elementary step MoO(CH3)Cl2* + H* → MoOCl2* + CH4* on Mo(110) / optB88-vdW//rev-vdW-DF2 (remark: the same calculation in rev-vdW-DF2 missed its lab check; a bond is so stretched that an adsorbate may be little more than its pieces; a lower path, on which other bonds change too, may exist; the barrier may be far too high, as the path may not begin at the reactant's lowest pose; further bonds break past the saddle) / activation energy relative to the separately adsorbed reactants 1.60 eV
elementary step CH2CHCCH2O* + O* → CHCHCCH2O* + OH* on Ru(10-11) / optB88-vdW//rev-vdW-DF2 (remark: the same calculation in rev-vdW-DF2 missed its lab check) / activation energy relative to the separately adsorbed reactants 1.27 eV
surface reaction hfac(ads) + HCOOH(ads) → Hhfac(ads) + HCOO(ads) on Ir(111), Hhfac: hexafluoroacetylacetone (enol), hfac: hexafluoroacetylacetonate / optB88-vdW//rev-vdW-DF2 (remark: the same calculation in rev-vdW-DF2 missed its lab check; a lower minimum lies just before the saddle; the top lies below the separated reactants or products) / activation energy relative to the separately adsorbed reactants -0.14 eV
reaction AlI* + H* → Al* + HI* on Al/Ir-terminated IrAl(110) / rev-vdW-DF2 (remark: this method missed its lab check; probably too high; only an estimate, as no saddle converged) / activation energy relative to the separately adsorbed reactants 2.50 eV
reaction Mo(OH)* + H* → Mo* + H2O* on Mo/Si-terminated tetragonal MoSi2(110) / rev-vdW-DF2 (remark: this method missed its lab check; the saddle is only one stage's, and another may be higher; DFT didn't follow the whole path) / activation energy relative to the separately adsorbed reactants 1.46 eV
reaction Cu(dmap)2* + H* → Cu(dmap)* + Hdmap* on Cu(111), Hdmap: 1-dimethylamino-2-propanol, dmap: 1-dimethylamino-2-propoxide / optB88-vdW//rev-vdW-DF2 (remark: the same calculation in rev-vdW-DF2 missed its lab check; the saddle is only one stage's, and another may be higher; DFT didn't follow the whole path) / activation energy relative to the separately adsorbed reactants 0.77 eV
the reaction AlH3* + NiCl2* → AlH3Cl* + NiCl* on Al/Ni-terminated NiAl(110) / optB88-vdW//rev-vdW-DF2 (remark: the same calculation in rev-vdW-DF2 missed its lab check; the saddle has no imaginary mode on a rigid slab; close to its periodic image, so may depend on the cell's size; the saddle is only one stage's, and another may be higher; DFT didn't follow the whole path) / activation energy relative to the separately adsorbed reactants 0.24 eV
elementary step CH3N(C)CH2CNCH2* + O* → CH3N(C)CH2CNCH* + OH* on Ni(111) / r2SCAN+rVV10//rev-vdW-DF2 (remark: the same calculation in rev-vdW-DF2 missed its lab check) / activation energy relative to the separately adsorbed reactants 1.20 eV
protonation of adsorbed acac by CH3CH2OH* to form Hacac* and CH3CH2O* on Co(0001), Hacac: acetylacetone (enol), acac: acetylacetonate / optB88-vdW//rev-vdW-DF2 (remark: the same calculation in rev-vdW-DF2 missed its lab check) / activation energy relative to the separately adsorbed reactants 0.23 eV
the reaction Rh(acac)(CO)2* + O* → Rh(CH3C(O)CHC(CH2)O)(CO)2* + OH* on Rh(111) precovered with 7.6 O per nm², 1.57 nm² cell, acac: acetylacetonate / rev-vdW-DF2 (remark: this method missed its lab check on clean surfaces' barriers; the layer rearranges into a higher form than its reference, and a lower one may exist; the search may have missed a lower arrangement of the layer) / activation energy relative to the separately adsorbed reactants 0.93 eV